Simulation summary

## orthorhombic Th₂FeRuC₂H₂ in Pmmm
r2SCAN results
cell volume per atom: 13.4 Å³ per atom

## orthorhombic BiThPaO₆ in Imm2, (110) face
r2SCAN results
specific surface energy: 0.73 J/m^2

## α-Ga2O3 in R-3c, no spin
r²SCAN+rVV10 results
calculated bandgap energy: 3.59 eV
lab value: Ga2O3 (α, corundum, R-3c): band gap 5.1 eV

## monoclinic Ca₃SnO₅ in P2₁/c, non-spin-polarized
r2SCAN results
cell volume per atom: 13.4 Å³ per atom

## tetragonal SrMoAs₂ in I-42d
r²SCAN+rVV10 results
formation energy from the elements: -0.38 eV atom⁻¹

## hexagonal Y₂ZrGeTe₆ in P6₃/mcm
r²SCAN+rVV10 results
remark: without spin-orbit coupling
calculated bandgap energy: 0.31 eV

## trigonal AcAgCdSb₂ in P3m1, (01-12) face
r²SCAN+rVV10 results
specific surface energy: 0.60 J/m^2

## Zn3AlSb3 in C2/m
r²SCAN+rVV10 results
ρ: 5.41 g/cm3
energy relative to competing phases: 25 meV per atom
E_coh: 2.53 eV atom⁻¹
N(EF): 0.01 per eV per atom